At the r²SCAN+rVV10 level, (CH3)2AlCl adsorbed on Si(100)-(2×1) with each dimer atom bonded to a single Br (coverage 0.85 per nm², reacted: split into AlCH3ClBr (with Br from the surface, unbound) and CH3 (on Si), 1 Al-C bond opened) (remark: not checked against measurements; counts from the monomer, though the vapour can be largely dimers; other products may be lower) shows a reactive adsorption energy E_ads vs. gas-phase adsorbate (more negative = stronger binding) of -1.33 eV. At the RPBE-D3//r²SCAN+rVV10 level, MeCHO adsorbed on α-cristobalite SiO2(101) with 4.9 single silanols per nm² (coverage 0.61 per nm², reacted: C2H5O2 (with OH from the surface, on Si)) (remark: the same calculation in r2SCAN+rVV10 missed its lab check; other products may be lower) shows a reactive adsorption energy E_ads vs. gas-phase adsorbate (more negative = stronger binding) of -0.56 eV. According to ωB97M-V//r²SCAN+rVV10, HF on fluorinated monoclinic HfO2(001) with F_br at 7.6 nm⁻² (coverage 0.95 per nm², reacted: split into F (on Hf) and H (on O), 1 F-H bond opened) (remark: not checked against measurements; one of several forms of this termination; the surface is metastable, as it has a lower form) has a reactive adsorption energy E_ads vs. gas-phase adsorbate (more negative = stronger binding) of -1.66 eV. According to ωB97M-V//r²SCAN+rVV10, adsorbed MoCl5 on hydroxylated alpha-Al2O3(0001), 15.3 bridging OH/nm² (coverage 0.73 per nm², reacted: MoOHCl5 (with OH from the surface, unbound)) (remark: not checked against measurements; other products may be lower) has a reactive adsorption energy E_ads vs. gas-phase adsorbate (more negative = stronger binding) of -1.23 eV.